Calculated properties

[harmonic transition-state theory on rev-vdW-DF2] reaction Ru(C6H6)(tmm)* → Ru(tmm)* + C6H6* on Ru(0001) precovered with 10.1 O per nm², 1.59 nm² cell, tmm: trimethylenemethane (remark: this method missed its lab check on clean surfaces' barriers; the path may rise further; only an estimate, as no saddle converged; may be too fast, as any rise to the separated fragments isn't counted): log10 k_f(200 °C) in s⁻¹ = 4.9, log10 k_f(300 °C) in s⁻¹ = 6.3, log10 k_f(400 °C) in s⁻¹ = 7.3, log10(s_r) at 300 °C, with s_r the reactive sticking coefficient without blocking by the layer = -2.4
[r2SCAN] Sb on Ru's site in amorphous Ru70Ta30, mean over sites (remark: not checked against measurements; a learned potential made the glass; only 2 sites gave a value; sites were chosen for an easy hop of the host's atom): defect-pair binding energy with a neighbouring V_Ru (positive: attractive, negative: repulsive) = 0.58 eV, migration energy for exchange with a neighbouring Ru vacancy = 0.36 eV
[RPBE on r2SCAN geometries] WS2, primary knock-on tungsten atom, 2H polytype, 6-fold S-coordinated, 150-atom supercell at 0 K, r2SCAN+rVV10 lattice constants, recoil along [1 -0.71 -0.29 -0.73], 24° from the nearest bond direction, impact parameter 1.0 Å to the S atom 2.2 Å ahead, single trajectory at a 18.8 eV recoil (remark: not checked against measurements): max. PE over trajectory frames (perfect lattice taken as zero) = 15.45 eV
[r2SCAN] Mo3Al (space group Pm-3n, No. 223), P bound to the Mo vacancy, 11 Mo and 1 Al neighbouring P, after migration of one Al from its own sublattice to that of Mo (remark: not checked against measurements): ZPE-uncorrected E_bind(P_i–vacancy) with attraction taken as positive = 6.82 eV, binding energy E_b between the vacancy and the P interstitial (zero-point vibrations included, positive if binding is favourable) = 6.86 eV
[HSE06 on r2SCAN geometries] a-Ga-Zn-O (cation ratio Ga:Zn = 5:1), H atom (neighbours Ga at 1.54 Å (which has 3 O); nearest O at 2.28 and 2.49 Å) at an O vacancy with one H 2.0 Å away (charge -1; as H on metal; the missing O was bonded to 3 Ga; the metals nearest to the vacant site are Ga at 1.2 Å, Ga at 1.5 Å, Ga at 2.9 Å, Ga at 3.3 Å and Ga at 3.5 Å) (remark: such values missed their lab check, which had only other elements; a learned potential made the glass; metals trap two of the electrons; includes a lasting rearrangement of the glass): ²H C_Q = 0.079 MHz, EFG asymmetry parameter η = 0.22
[B2GP-PLYP-D3(BJ)//ωB97X-D3(BJ)] gas-phase dissociation Mg(tBu)2 → Mg(tBu) + tBu (remark: not checked against measurements): bond strength (BDE, 0 K) = 1.90 eV
[DD-PBE0 on r2SCAN geometries] an extra Sb atom in hydrogenated amorphous silicon carbide (SiC:H) with 42% H, charge +1, Fermi level at mid-gap, mean over cells' lowest sites (remark: not checked against measurements; the glass is a bond-switching model; the glass settled further in some cells): dissolution energy with respect to a free Sb atom = 0.13 eV
[ωB97X-D3(BJ)] gaseous AlCl2(iPr-amd)⁻, doublet, anion of: dichloro(N,N'-diisopropylacetamidinato)aluminium (remark: the ion is at best metastable): ZPE correction = 6.696 eV